Relaxed structures from a DFT study of these cases:
- perovskite CaTiO3 with 1 K for Ca and 1 Ta for Ti in 8 formula units; one quasi-random cell, stress-free
- perovskite KTaO3; stress-free

They can include metastable forms, forms that only their symmetry keeps from distorting, and reference structures, such as a clean host or a free molecule. Many lattices were held, and may come from another functional. Learned potentials proposed many of the starting structures, and made any amorphous part.

A crystal, started in the perovskite structure (7 Ca, 1 K, 24 O, 1 Ta and 7 Ti atoms), loosely relaxed in PBEsol with the lattice free:
40
Lattice="7.6441 0.0011 -0.0055 0.0011 7.6719 -0.0531 -0.0055 -0.0531 7.6795" pbc="T T T"
Ca 3.857 7.486 0.029
Ca 3.842 3.608 0.169
O 1.599 7.644 1.448
O 3.814 1.628 1.533
O 6 7.647 1.486
O 7.627 5.31 1.638
Ti 5.68 1.792 1.913
Ta 1.887 5.727 1.874
Ti 5.686 5.67 1.943
Ti 1.87 1.872 1.958
O 0.008 2.207 2.128
O 5.356 3.818 2.121
O 3.814 6.183 2.073
O 2.291 3.805 2.157
Ca 7.557 3.884 3.73
K 7.593 0.06 3.783
O 2.235 1.621 3.786
O 5.398 1.657 3.799
O 1.69 5.936 3.785
O 5.923 5.872 3.761
Ca 3.825 3.6 3.963
Ca 3.828 7.532 4.029
O 1.62 3.807 5.385
O 5.991 3.797 5.434
O 3.806 5.527 5.373
O 7.631 1.699 5.651
Ti 1.871 5.64 5.729
Ti 1.9 1.846 5.801
Ti 5.707 1.859 5.766
Ti 5.681 5.646 5.772
O 3.811 2.226 5.933
O 2.171 -0.034 6.032
O 5.456 -0.039 5.998
O -0.003 5.887 6.097
Ca 7.584 0.129 7.512
Ca 7.588 3.781 7.454
O 1.683 2.201 7.644
O 5.942 2.151 7.643
O 2.25 5.344 7.614
O 5.379 5.389 7.609

A crystal, started in the perovskite structure (7 Ca, 1 K, 24 O, 1 Ta and 7 Ti atoms), loosely relaxed in PBEsol with the lattice free:
40
Lattice="7.6557 0.0017 -0.0003 0.0017 7.658 -0.0045 -0.0003 -0.0045 7.7329" pbc="T T T"
Ca 3.862 3.751 0.17
Ca 7.604 3.788 0.31
O 3.838 5.964 1.439
O 1.632 0.02 1.502
O 3.832 1.707 1.527
O 6.006 0.007 1.551
Ti 5.709 1.836 1.983
Ti 1.937 1.887 2.006
Ti 5.688 5.746 2.011
Ta 1.942 5.78 1.959
O 0.019 2.258 2.133
O 2.286 3.843 2.129
O 5.425 3.854 2.06
O 0.009 5.41 2.193
K 7.627 0.031 3.812
O 2.24 1.667 3.785
O 5.432 1.712 3.795
O 5.38 5.992 3.785
O 2.277 6.069 3.815
Ca 3.87 3.73 4.005
Ca 7.631 3.774 3.964
Ca 3.856 0.047 4.289
O 1.881 3.854 5.322
O 5.8 3.842 5.38
O 0.015 5.807 5.521
O 0.01 1.905 5.576
Ti 1.886 5.672 5.83
Ti 1.895 1.954 5.901
Ti 5.783 1.953 5.871
Ti 5.758 5.676 5.864
O 5.627 0.02 6.03
O 3.838 2.081 5.993
O 2.043 0.027 6.09
O 3.832 5.615 6.071
Ca 7.61 7.556 7.545
Ca 3.88 0.033 7.676
O 5.958 2.219 7.679
O 1.719 2.313 7.681
O 1.596 5.427 7.682
O 6.07 5.491 7.664

A crystal, started in the perovskite structure (7 Ca, 1 K, 24 O, 1 Ta and 7 Ti atoms), relaxed in PBEsol with the lattice free:
40
Lattice="7.6588 -0.0023 -0.057 -0.0023 7.6476 0.0003 -0.057 0.0003 7.6838" pbc="T T T"
O 2.221 1.632 -0.004
O 5.432 2.175 -0.038
O 5.388 5.468 -0.036
O 2.279 6.014 0.005
Ca 7.414 3.796 0.057
Ca 3.71 3.788 0.197
O 1.643 3.827 1.497
O 7.637 6.047 1.478
O -0.001 1.649 1.579
O 5.346 0.001 1.739
Ti 5.682 1.933 1.947
Ta 1.872 5.756 1.948
Ti 1.821 1.948 1.992
O 6.143 3.836 2.035
Ti 5.725 5.735 1.967
O 3.811 2.291 2.148
O 2.231 0.011 2.248
O 3.81 5.355 2.202
K 0.006 0.046 3.819
Ca 4.014 0.033 3.771
O 5.881 1.79 3.806
O 1.635 2.29 3.82
O 1.585 5.354 3.843
O 5.927 5.87 3.794
Ca 3.656 3.792 4.019
Ca 7.438 3.804 4.041
O 3.787 1.635 5.444
O 3.789 5.994 5.396
O 5.505 3.821 5.488
O 1.665 7.628 5.664
Ti 5.655 1.919 5.78
Ti 1.882 1.957 5.849
Ti 5.632 5.727 5.81
Ti 1.845 5.775 5.793
O 5.876 -0.001 6.048
O 2.245 3.818 6.012
O -0.038 2.17 6.053
O -0.03 5.462 6.085
Ca 3.88 0.04 7.526
Ca 0.075 0.07 7.533

A crystal, started in the perovskite structure (7 Ca, 1 K, 24 O, 1 Ta and 7 Ti atoms), relaxed in r2SCAN+rVV10 with the lattice free:
40
Lattice="7.6628 -0.0016 -0.0467 -0.0016 7.6605 0.0002 -0.0467 0.0002 7.6866" pbc="T T T"
O 2.214 1.639 -0.002
O 5.438 2.16 -0.027
O 5.391 5.499 -0.026
O 2.273 6.024 0.009
Ca 7.435 3.804 0.055
Ca 3.725 3.795 0.186
O 1.648 3.835 1.51
O 7.644 6.052 1.496
O -0.002 1.655 1.588
O 5.36 0.002 1.76
Ti 5.699 1.933 1.95
Ti 1.835 1.949 1.992
O 6.138 3.843 2.034
Ti 5.731 5.743 1.972
Ta 1.876 5.764 1.951
O 2.232 0.009 2.243
O 3.813 2.285 2.152
O 3.812 5.371 2.207
K 0.004 0.044 3.823
Ca 4.007 0.037 3.788
O 5.887 1.811 3.818
O 1.644 2.287 3.824
O 1.59 5.372 3.845
O 5.934 5.863 3.806
Ca 3.682 3.797 4.02
Ca 7.455 3.809 4.042
O 3.795 5.992 5.407
O 3.794 1.655 5.458
O 5.516 3.83 5.525
O 1.685 7.643 5.66
Ti 5.672 1.923 5.787
Ti 1.893 1.954 5.846
Ti 5.653 5.739 5.817
Ti 1.863 5.783 5.794
O 5.876 0.001 6.041
O 2.231 3.826 6.019
O -0.033 2.164 6.052
O -0.026 5.487 6.089
Ca 3.89 0.04 7.549
Ca 0.077 0.065 7.539

A crystal, started in the perovskite structure (7 Ca, 1 K, 24 O, 1 Ta and 7 Ti atoms), relaxed in LDA with the lattice free:
40
Lattice="7.5826 -0.001 -0.0618 -0.001 7.5726 -0.0003 -0.0619 -0.0002 7.5987" pbc="T T T"
O 2.194 1.604 0.005
O 5.355 2.164 -0.032
Ca 7.333 3.762 0.048
O 5.318 5.41 -0.03
O 2.256 5.981 0.006
Ca 3.674 3.749 0.201
O 7.546 6.001 1.448
O 7.557 1.621 1.495
O 1.608 3.789 1.467
O 5.266 0.003 1.711
Ti 5.681 1.889 1.888
Ta 1.85 5.696 1.927
Ti 5.666 5.67 1.92
Ti 1.859 1.927 1.965
O 6.08 3.8 2.019
O 3.748 2.275 2.138
O 3.764 5.29 2.189
O 2.198 0.016 2.252
Ca 3.996 0.036 3.713
K 0.009 0.044 3.764
O 5.816 1.764 3.764
O 1.6 2.285 3.793
O 1.549 5.286 3.81
O 5.864 5.827 3.758
Ca 3.621 3.749 3.976
Ca 7.356 3.765 3.993
O 3.741 5.957 5.333
O 3.74 1.609 5.38
O 5.437 3.787 5.425
O 1.629 7.563 5.593
Ti 5.61 1.899 5.699
Ti 1.846 5.705 5.719
Ti 5.599 5.675 5.727
Ti 1.864 1.923 5.758
O 7.532 2.161 5.935
O 5.824 0.003 5.995
O 2.23 3.789 5.958
O -0.042 5.405 6.029
Ca 3.848 0.04 7.408
Ca 0.107 0.065 7.438
